Calculated properties

MgLiRbO2 in C2/m by hybrid DFT (HSE06) => average Rb-site bond length (18 nearest neighbors) 3.230 angstrom
Rb2H2S in C2/c by DFT (r2SCAN) => average Rb-site bond length (18 nearest neighbors) 3.551 angstrom